Simulation summary

Ba4InGa5Si2 (space group Imm2) | PBEsol (remark: doubtful: the cell and its end members may not have kept one structure) | formation energy referenced to the P-6m2 phases of Ba₂Ga₃Si and Ba₂In₃Si: 7.319 meV atom⁻¹